Simulation summary

| compound | symmetry | method | lowest optical phonon at the zone centre (negative if imaginary) [cm⁻¹] |
|---|---|---|---|
| tetragonal intermetallic TaIrCo₂ | P4/mmm | LDA | 130.2 |